DFT results

We ran RPBE on three-coordinated Si defect (2 × Si, 1 × O neighbors) near the interface of Si(001) with Al2O3 (0.6 Å into the Si from interface 2, the lower (001) face of Si against Al2O3, total charge 0, reaction: Si• + HCl → Si-Cl + H) (remark: one path at one site in one model; the released atom ends up bonded, not free; an end point may not be fully relaxed; more than one step, with one saddle converged; not checked against measurements) and found that its relative energy of the transition state (zero: separated neutral dangling bond and HCl gas molecule) is 1.63 eV.